Simulation summary

rev-vdW-DF2 run on C4HfW3 [P-1] finished: near-Fermi-level density of states (DOS, window half-width ≈ 0.4 eV) = 0.351 states/eV per atom
r2SCAN+SOC run on Nb14PtRu [Cmmm], neutral Pt on the Nb site (site 2 of 6), 32-atom cell finished: near-Fermi-level density of states (DOS, window half-width ≈ 0.4 eV) = 0.795 states/eV per atom